- underdense amorphous InGaZnO4 of density 4.75 g/cm³, Ga atom (bonded to 4 O; 3.19 Å from the defect) at an O vacancy holding one H (charge -1; as H on metal; the missing O was bonded to 2 In and 1 Zn; nearest metals Zn at 1.8 Å, In at 2.3 Å, In at 2.3 Å, Ga at 3.2 Å and Ga at 3.7 Å): r²SCAN (remark: such values missed their lab check; a learned potential made the glass; metals trap two of the electrons, and in HSE06 such forms are almost never as stable as charge +1) ⁷¹Ga quadrupole coupling C_Q (eQV_zz/h) -17.4 MHz, quadrupolar asymmetry 0.48